tetragonal Br2ClCsPb [P4/mmm]
functional: MACE-MPA-0+D3(BJ) (machine-learned potential)
bulk elastic modulus: 22 GPa

TiGaSb [Fdd2], +2.4% biaxial strain in the (010) plane
functional: GGA-PBEsol
distance from Ti to its farthest first-shell neighbor: 3.491 Å
strain perpendicular to the (010) plane: -1.018 %

cubic GaHg2K [F-43m], fixed KIn2Ga cell
functional: SCAN
electronic density of states near the Fermi level (within about 0.2 eV): 0.441 states/eV per atom
⟨v_F⟩: 8.442 10⁵ m/s

trigonal Mo5N8W3 [P-3m1], pressurized to 3 GPa
functional: r²SCAN
relative volume change: -0.781 %

KCdSb [P4/nmm]
functional: PET-OMat-S (machine-learned potential)
lowest optical-branch frequency at the BZ center (negative for an imaginary mode): 42.02 cm-1

tetragonal CoFeGa2 [P4/mmm]
functional: GGA-PBEsol
electronic density of states near the Fermi level (within about 0.2 eV): 0.739 states/eV per atom
⟨v_F⟩: 2.680 10⁵ m/s
spin polarization near the Fermi level: -50.86 %
largest on-site spin moment: 0.487 Bohr magnetons

SiGe [P-3m1]
functional: GGA-PBEsol
enthalpy of formation: 0.0 eV/atom

HfSi [Cmmm], on the lattice of TiSi
functional: DFT-LDA
electronic density of states near the Fermi level (within about 0.2 eV): 0.308 states/eV per atom
⟨v_F⟩: 7.274 10⁵ m/s

HfSe4Zr, nanosheet, uniaxial strain of +1% parallel to the shortest primitive vector
functional: DFT-LDA
ionization potential: 5.6 eV

hexagonal Cd5Pd5Sr2 [P-6m2], +2.4% (0001) biaxial strain
functional: GGA-PBEsol
computed VBM–CBM gap: 0.0 eV

Sn2GeSiO8 [Cmmm]
functional: rigid-ion Morse (force field)
mean atomic volume: 10 A^3/atom

trigonal HfS3SeSn [P3m1]
functional: PET-OMat-S+D3(BJ) (machine-learned potential)
mean atomic volume: 23 A^3/atom